DFT results

formula; symmetry; method; remark; result
FeNaP2O8; No. 2; HSE06; -; max abs(m) in Fe atomic spheres 4.10 μB
Na3Mn2Cl8 (sodium manganese chloride); No. 12; r2SCAN+U+rVV10; -; "electron occupation of the 3d subshell per manganese atom 5.1; centroid of the occupied Mn 3d PDOS (E_F = 0) -3.64 eV; electron occupation of the 3p subshell per chlorine atom 5.6; centroid of the occupied Cl 3p PDOS (E_F = 0) -2.32 eV"
Zr-Ta-Zn compound Zr4TaZn5; No. 123; r²SCAN; -; ρ × λ (worst axis) 52.6 ×10⁻¹⁶ Ω m²
LaCu3Ru4O12; Im-3; r²SCAN; -; "intraband plasma frequency 2.02 eV; rms Fermi velocity ⟨v_F²⟩^(1/2) 2.18 ×10⁵ m/s; product of resistivity and mean free path 29.7 ×10⁻¹⁶ Ω m²; spin polarization P of the electric current -100 %"
K3Zn2FeF9 (potassium zinc iron fluoride); No. 12; r2SCAN+U; -; formation energy -2.83 eV/atom
Nb-Ni-Ru compound Nb6NiRu; No. 200; r²SCAN; -; Ni magnetic moment 0.17 μB
Pr2Co12P7 (praseodymium cobalt phosphide); No. 174; r²SCAN; 4f moments left out; "logarithmic derivative of the magnetic moment with respect to volume 1.08; B 186 GPa"
CoCuSn4; P4/mmm; r²SCAN; -; formation energy 0.07 eV/atom
C8H7NO3S; No. 11; r2SCAN+rVV10; -; "electron effective mass m_n* (density of states) 5.9 m_0; N_c at 300 K 3.6e+20 per cm³; energy separation to the next conduction band 0.21 eV; effective mass of a hole (m*_h) 5.9 m_0; hole DOS effective mass 7.4 m_0; effective DOS N_v (T = 300 K) 5e+20 per cm³"
Rb2PaOs3O12 (rubidium protactinium osmium oxide); No. 5; r²SCAN; -; "electron occupation of the 5d subshell per osmium atom 5.1; centroid of the occupied Os 5d PDOS (E_F = 0) -5.10 eV; electron occupation of the 2p subshell per oxygen atom 4.8; centroid of the occupied O 2p PDOS (E_F = 0) -4.06 eV"
Ba3Ir4Ge16 (barium iridium germanide); No. 139; r²SCAN; -; "mean Bader atomic volume of barium 25.5 Å^3; mean Bader atomic volume of iridium 22.7 Å^3; mean Bader atomic volume of germanium 19.6 Å^3"
K2AgPu2S6 (potassium silver plutonium sulfide); No. 12; r2SCAN+rVV10; -; saturation magnetisation μ_0M_s 0.27 T
SrIrAl4; Cmcm; r²SCAN; -; DOS(E_F) (with SOC) 0.39 per eV per atom
NbSbF10; No. 2; r2SCAN+rVV10 shifted to the HSE06 gap; -; "n(589 nm) at 30° from the b axis 1.50; index of refraction at 15° to the a-axis for a wavelength of 589 nm 1.53; refractive index n for 589 nm light polarised at 29° to the c axis 1.55"
K3AgMg2F9 (potassium silver magnesium fluoride); No. 12; r²SCAN; -; m_e* 19.00 m_0
BiGaHfO5 (bismuth gallium hafnium oxide); No. 15; r²SCAN; -; "electron occupation of the 6s subshell per bismuth atom 1.8; Bi 6s-band center vs. VBM (occupied states) -8.39 eV; electron occupation of the 6p subshell per bismuth atom 1.2; Bi 6p-band center vs. VBM (occupied states) -3.60 eV; electron occupation of the 4s subshell per gallium atom 0.5; Ga 4s-band center vs. VBM (occupied states) -5.61 eV"